First-principles data

Compound	Symmetry	Functional	Remark	Energy of mixing from Mo2P and Mo2C in the I4/mcm structure [meV/atom]
Mo8C3P	P422	mBEEF	doubtful: it includes the strain energy of another functional's geometry	49.38